First-principles data

| formula | case | method | stiffened longitudinal acoustic velocity along c [km/s] |
|---|---|---|---|
| Al₀.₆₇Sc₀.₃₃N (wurtzite), Si content 6.25% of cation sites, compensating cation vacancies 2.08% of cation sites | 0 GPa, Al₂₈Sc₁₆Si₃N₄₈ quasirandom supercell, single configuration | DFT-LDA | 8.37 |